DFT results

formula & case & functional & shortest Na–O bond length, q = +2 [Å] & Na displacement from the ideal lattice site, charge state +2 [Å] & shortest Na–O bond length, q = 0 [Å] & Na displacement from the ideal lattice site, charge state 0 [Å] & shortest Na–O bond length, q = -1 [Å] & Na displacement from the ideal lattice site, charge state -1 [Å] \\
\hline
cubic scandia & Na replacing Sc, substitutional site 8a, coordination number 6 with O ligands, mean bond length at the site 2.12 Å & DD-RSH-CAM & 2.14 & 0.72 & 2.30 & 0.05 & 2.27 & 0.10 \\